Simulation summary

K2UGeO6 in P42/m, #84, holes; HSE06 + spin-orbit coupling (remark: The holes are so heavy that they may hop rather than move in bands, which the calculation assumes); thermoelectric power (TEP) at 300 K with doping of 1e+18 per cubic centimetre 678 μV K⁻¹; thermoelectric power (TEP) at 300 K with doping of 1e+19 per cubic centimetre 480 μV K⁻¹; thermoelectric power (TEP) at 300 K with doping of 1e+20 per cubic centimetre 284 μV K⁻¹; thermoelectric power (TEP) at 300 K with doping of 1e+21 per cubic centimetre 109 μV K⁻¹
NbVO5 in P4/nmm, #129, electrons; HSE06 + spin-orbit coupling; thermoelectric power (TEP) at 300 K with doping of 1e+18 per cubic centimetre -581 μV K⁻¹; thermoelectric power (TEP) at 300 K with doping of 1e+19 per cubic centimetre -384 μV K⁻¹; thermoelectric power (TEP) at 300 K with doping of 1e+20 per cubic centimetre -196 μV K⁻¹; thermoelectric power (TEP) at 300 K with doping of 1e+21 per cubic centimetre -47 μV K⁻¹
ZrNiGe in Pnma, electrons; r2SCAN + spin-orbit coupling (remark: The undoped crystal's own electrons and holes change the coefficient by 10 μV/K or more up to 10²¹ per cm³ at 300 K, up to 10²¹ at 600 K and up to 10²¹ at 900 K, and the second set's often at heavier doping and lower temperature too. Those values hang on the overlap, and on giving electrons and holes the same relaxation time. HSE06 gives these bands no gap); thermoelectric power (TEP) at 300 K with doping of 1e+18 per cubic centimetre -42 μV K⁻¹; thermoelectric power (TEP) at 300 K with doping of 1e+19 per cubic centimetre -42 μV K⁻¹; thermoelectric power (TEP) at 300 K with doping of 1e+20 per cubic centimetre -47 μV K⁻¹; thermoelectric power (TEP) at 300 K with doping of 1e+21 per cubic centimetre -57 μV K⁻¹
CsNa2Be6(BO3)5 in C2, #5, holes; HSE06 + spin-orbit coupling (remark: The holes are so heavy that they may hop rather than move in bands, which the calculation assumes); thermoelectric power (TEP) at 300 K with doping of 1e+18 per cubic centimetre 730 μV K⁻¹; thermoelectric power (TEP) at 300 K with doping of 1e+19 per cubic centimetre 532 μV K⁻¹; thermoelectric power (TEP) at 300 K with doping of 1e+20 per cubic centimetre 335 μV K⁻¹; thermoelectric power (TEP) at 300 K with doping of 1e+21 per cubic centimetre 150 μV K⁻¹
NH4VO2(SO4)·3H2O in P21, holes; HSE06 + spin-orbit coupling (remark: The holes are so heavy that they may hop rather than move in bands, which the calculation assumes); thermoelectric power (TEP) at 300 K with doping of 1e+18 per cubic centimetre 786 μV K⁻¹; thermoelectric power (TEP) at 300 K with doping of 1e+19 per cubic centimetre 588 μV K⁻¹; thermoelectric power (TEP) at 300 K with doping of 1e+20 per cubic centimetre 389 μV K⁻¹; thermoelectric power (TEP) at 300 K with doping of 1e+21 per cubic centimetre 186 μV K⁻¹
Bi4O4Se3 in Amm2, #38, electrons; HSE06 + spin-orbit coupling; thermoelectric power (TEP) at 300 K with doping of 1e+18 per cubic centimetre -472 μV K⁻¹; thermoelectric power (TEP) at 300 K with doping of 1e+19 per cubic centimetre -278 μV K⁻¹; thermoelectric power (TEP) at 300 K with doping of 1e+20 per cubic centimetre -104 μV K⁻¹; thermoelectric power (TEP) at 300 K with doping of 1e+21 per cubic centimetre -33 μV K⁻¹
TlDyTe2 in R-3m, #166, holes; r2SCAN + spin-orbit coupling (remark: The undoped crystal's own electrons and holes change the coefficient by 10 μV/K or more up to 10¹⁸ per cm³ at 900 K, and the second set's often at heavier doping and lower temperature too. Those values hang on the gap, and on giving electrons and holes the same relaxation time. r2SCAN usually makes a gap too narrow. In the DFT code and without spin-orbit coupling, HSE06 gives these bands a gap of 0.95 eV); thermoelectric power (TEP) at 300 K with doping of 1e+18 per cubic centimetre 286 μV K⁻¹; thermoelectric power (TEP) at 300 K with doping of 1e+19 per cubic centimetre 116 μV K⁻¹; thermoelectric power (TEP) at 300 K with doping of 1e+20 per cubic centimetre 34 μV K⁻¹
monoclinic Cu2SiS3 in Cc, holes; HSE06 + spin-orbit coupling; thermoelectric power (TEP) at 300 K with doping of 1e+18 per cubic centimetre 601 μV K⁻¹; thermoelectric power (TEP) at 300 K with doping of 1e+19 per cubic centimetre 404 μV K⁻¹; thermoelectric power (TEP) at 300 K with doping of 1e+20 per cubic centimetre 219 μV K⁻¹; thermoelectric power (TEP) at 300 K with doping of 1e+21 per cubic centimetre 84 μV K⁻¹
Na2PtO2 in Immm, electrons; HSE06 + spin-orbit coupling; thermoelectric power (TEP) at 300 K with doping of 1e+18 per cubic centimetre -613 μV K⁻¹; thermoelectric power (TEP) at 300 K with doping of 1e+19 per cubic centimetre -416 μV K⁻¹; thermoelectric power (TEP) at 300 K with doping of 1e+20 per cubic centimetre -224 μV K⁻¹; thermoelectric power (TEP) at 300 K with doping of 1e+21 per cubic centimetre -62 μV K⁻¹
Y3CuGeS7 in P63, #173, holes; HSE06 + spin-orbit coupling; thermoelectric power (TEP) at 300 K with doping of 1e+18 per cubic centimetre 564 μV K⁻¹; thermoelectric power (TEP) at 300 K with doping of 1e+19 per cubic centimetre 366 μV K⁻¹; thermoelectric power (TEP) at 300 K with doping of 1e+20 per cubic centimetre 179 μV K⁻¹; thermoelectric power (TEP) at 300 K with doping of 1e+21 per cubic centimetre 51 μV K⁻¹
MgGe2O5 in P-1, #2, holes; HSE06 + spin-orbit coupling; thermoelectric power (TEP) at 300 K with doping of 1e+18 per cubic centimetre 695 μV K⁻¹; thermoelectric power (TEP) at 300 K with doping of 1e+19 per cubic centimetre 497 μV K⁻¹; thermoelectric power (TEP) at 300 K with doping of 1e+20 per cubic centimetre 301 μV K⁻¹; thermoelectric power (TEP) at 300 K with doping of 1e+21 per cubic centimetre 121 μV K⁻¹
BaCu2O4 in I41/a, #88, electrons; r2SCAN + spin-orbit coupling (remark: The undoped crystal's own electrons and holes change the coefficient by 10 μV/K or more up to 10¹⁸ per cm³ at 600 K and up to 10²⁰ at 900 K, and the second set's often at heavier doping and lower temperature too. Those values, of which some even have their sign reversed, hang on the gap, and on giving electrons and holes the same relaxation time. r2SCAN usually makes a gap too narrow. HSE06 gives these bands a gap of 2.22 eV; The electrons are so heavy that they may hop rather than move in bands, which the calculation assumes); thermoelectric power (TEP) at 300 K with doping of 1e+18 per cubic centimetre -835 μV K⁻¹; thermoelectric power (TEP) at 300 K with doping of 1e+19 per cubic centimetre -637 μV K⁻¹; thermoelectric power (TEP) at 300 K with doping of 1e+20 per cubic centimetre -438 μV K⁻¹; thermoelectric power (TEP) at 300 K with doping of 1e+21 per cubic centimetre -239 μV K⁻¹